Simulation summary

HSE06 ΔSCF on r2SCAN+rVV10 geometries gives a surface Si atom (bonded to 3 Si, and to Mo of the adsorbate; 0.1 Å below the adsorbate-free surface's top heavy atom) beside reacted Mo(CO)6 (split into C5MoO5 (on Si) and CO (on Si)) on bare Si(100), with buckled dimers (p(2×2)) (coverage 0.85 per nm²) (remark: its lab check passed, but had no case like this; other products may be lower) a BE(Si 2p3/2) relative to E_vac of the surface prior to adsorption (single-line experimental calibration) of 104.58 eV and a Si 2p3/2 relative binding energy (substrate line set to zero) of 0.29 eV.